## HgCPN (space group P21/m)
HSE06 results
theoretical VBM–CBM gap: 3.20 eV

## RuIr2 (space group I4/mmm), fixed RuPt2 cell
HSE06 results
theoretical VBM–CBM gap: 0.00 eV